(31-2)-oriented PtTi4S8 surface (C2/m), terminated by a half-occupied layer of Pt, with 2 S beneath; r2SCAN meta-GGA; isotropic surface stress f (tensile positive) 0.2 N/m
(100)-oriented HfTaFe4 surface (F-43m), terminated by a half-occupied layer of Hf, with 2 Fe beneath; r2SCAN meta-GGA; isotropic surface stress f (tensile positive) 2.1 N/m
(10-10)-oriented Hf5Al3N surface (P63/mcm), Al-terminated, with Hf beneath; r2SCAN meta-GGA; isotropic surface stress f (tensile positive) 3.4 N/m
As2Te2S (R-3m), (10-17) surface, ending in Te over As; r²SCAN+rVV10; isotropic surface stress f (tensile positive) 0.0 N/m